Calculated properties

Compound, Symmetry, Case, Functional, Remark, Result
Mg2Pd3Sn3, P63/mcm, "Cd substituting for Mg, 1 in 8", r²SCAN, -, lattice constant a 7.950 Å; lattice constant c 5.755 Å; mean distance from the doped site to its 14 nearest neighbours 3.033 Å; change in volume per atom 0.259 %
Sn₃Au₄Sb, "Pmm2, No. 25", -, r2SCAN+D3(BJ)-ATM, -, energy of formation -0.07 eV/atom
Zn₂MnN₃, "Cmc2₁, No. 36", "(100) facet, 9.4 Å thick", r²SCAN, not the ground state, surface energy 1.18 J/m2
Mg3IrAu2, P4/mmm, "(110) surface, 8.8 Å film", r²SCAN, -, work function 4.22 eV
In₃Co₂Zr₃, "P31m, No. 157", -, LDA, -, density of states within about 0.4 eV of the Fermi level 0.632 states/eV per atom
Zn₁₂Y, "C2/m, No. 12", "Mg(Zn) defect (site 3 of 3), 1 out of 24", HSE, -, density of states within about 0.4 eV of the Fermi level 0.198 states/eV per atom
Ga₄V₂Hf, "I4/mmm, No. 139", -, vdW-DF3-opt1, doubtful: it includes the strain energy of another functional's geometry, energy of formation -0.37 eV/atom
SnPb₂Mg₂S₅, "R3m, No. 160", -, GGA-PBEsol, -, volume 22.0 Å³/atom
Zn₂BaGeSi, "I4mm, No. 107", -, HSE, -, density of states within about 0.4 eV of the Fermi level 0.141 states/eV per atom
MnNaSi₂O₆, "C2/c, No. 15", "(110) facet, 12.6 Å thick", GGA-PBEsol, -, net moment 0.40 μB/atom
Pt₄ScCa₂Si₃, "C222, No. 21", "Vac(Si)[0] defect (8-fold site), relative to the pure elements, supercell of 30 atoms", r²SCAN, doubtful: it includes the strain energy of another functional's geometry, defect formation energy 2.10 eV
Al₂Pd₄Mg₃, "P-3m1, No. 164", "(11-20) facet, 8.7 Å thick", HSE03, -, work function 4.20 eV